Calculations on Ga4Al4Te3SeS4 [P3m1, trigonal] (uniaxially strained by -4.5% along [11-20], zero transverse strain) with HSE06+D3 yield a calculated band gap of 1.0 eV. Calculations on cubic Laves phase PuNi2 with rMS-RPBEl yield a calculated band gap of 0.0 eV. With HSE06+D3(BJ), we obtain for C28H16N2 [C2/c, monoclinic] (shear strain of +2.4% between the [010] and [001] directions) a calculated band gap of 2.2 eV. With r2SCAN+D3(BJ), we obtain for C5BCl2MnO5 [Fdd2, orthorhombic] (pressurized to 3 GPa) a calculated band gap of 4.0 eV. With HSE06 hybrid DFT, we obtain for Sc3AlN4 [C2/m, monoclinic] a calculated band gap of 1.3 eV. With HSE06 hybrid DFT, we obtain for Ge2SnTe4 [C2/m, monoclinic] ((001) plane strained biaxially by -2.4%) a calculated band gap of 0.0 eV. Calculations on PdSnSe4 [C2/m, monoclinic] (relaxed from P-1) with HSE06 hybrid DFT yield a calculated band gap of 0.4 eV. Measurements on AgAlSe2 (I-42d) find a band gap of 2.55 eV (chalcopyrite). With HSE06 hybrid DFT, we obtain for chalcopyrite AgAlSe2 a calculated band gap of 2.4 eV. Calculations on RbCrSe2 [R-3m, rhombohedral] (up-up-down-down antiferromagnetic order) with SCAN0 yield a calculated band gap of 3.1 eV. With r2SCAN+SOC, we obtain for Zr2V2C3N [R-3m, rhombohedral] (using the Ti2V2C3N cell parameters) a calculated band gap of 0.0 eV. With MS1, we obtain for corundum-type Mg4Ta2O9 (pressurized to 3 GPa) a calculated band gap of 4.7 eV. With evGW0@r2SCAN, we obtain for HgMg4Se2Te3 [R3m, rhombohedral] (uniaxially strained by +1.6% along [11-20]) a calculated band gap of 1.8 eV.